First-principles data

hydroxylated m-HfO2(-111) with terminal and bridging OH coverages of 2.3 and 2.3 nm⁻², surface O atom (bonded to 2 Hf, and to Ti of the adsorbate; 0.5 Å below the adsorbate-free surface's top heavy atom) beside intact adsorbed TiI4, coverage 0.76 × 10¹⁴ cm⁻² | HSE06 ΔSCF on r²SCAN+rVV10 geometries (remark: its lab check passed, but had no case like this; a bond of the surface opens) | E_B(O 1s) (adsorbate-free surface E_vac = 0, calibrated to one experimental line) 535.97 eV | O 1s CLS relative to the substrate component 0.77 eV